First-principles data

| formula | system | method | remark | result |
|---|---|---|---|---|
| H$_{2}$F$_{3}$⁻-induced Si–O bond breaking in the oxidized-SiGe model compound Si(OH)$_{3}$-OGe(OH)$_{3}$ in water | 3 additional explicit water molecules, 1 M etchant, associative mechanism | ωB97M-V/SMD//B3LYP-D4 | this method missed its lab check | electronic part (gas phase) of the Gibbs activation barrier at 25 °C 24.4 kJ mol⁻¹; contribution of implicit solvation to the free energy of activation at 25 °C 7.3 kJ mol⁻¹; zero-point energy contribution to the Gibbs free energy of activation at 25 °C 3.9 kJ mol⁻¹; thermal enthalpy correction to ΔG‡ (excluding ZPE) at 25 °C -2.9 kJ mol⁻¹; −TΔS contribution to ΔG‡ at 25 °C 6.1 kJ mol⁻¹ |
| BP (F-43m) with 3.12% of the P atoms replaced by Si (1.3×10²¹ cm⁻³) | neutral dopants on a regular lattice, r2SCAN cell of the dopant-free crystal, SOC off | HSE06 on r2SCAN geometries | not checked against measurements | number of delocalised holes introduced per dopant 1; calculated band gap E$_{g}$ of the undoped host 1.961 eV |